Computed values

With HSE06, we obtain for a single Si vacancy in the near-interface region of HfSiO4 on (001)-oriented Si (in Si, 4.6 Å from interface 1 (upper Si(001) face in contact with HfSiO4), site coordinated by 4 Si) (remark: one site in one model; one charge is only metastable; a nearby site is lower; a lower state of another sort isn't counted; not converged with the cell's size; this method missed its lab check) a vertical charge transition level above the Si VBM (charge +2 → +1) of 0.01 eV, a structural relaxation energy after vertical charging, q = +2 to q = +1 of 0.17 eV and a mass-weighted displacement ΔQ between charge states +2 and +1 of 2.4 amu^½ Å.

Calculations on N_Si close to the SiO2–Si(001) interface (2.9 Å into the Si from interface 2, at a site bonded to 4 Si) with HSE06 (remark: one site in one model; this method missed its lab check) yield a vertical charge transition level above the Si VBM (charge +1 → 0) of 0.34 eV, a structural relaxation energy after vertical charging, q = +1 to q = 0 of 0.20 eV, a vertical charge transition level above the Si VBM (charge 0 → +1) of -0.08 eV, a structural relaxation energy after vertical charging, q = 0 to q = +1 of 0.22 eV and a mass-weighted displacement ΔQ between charge states +1 and 0 of 2.0 amu^½ Å.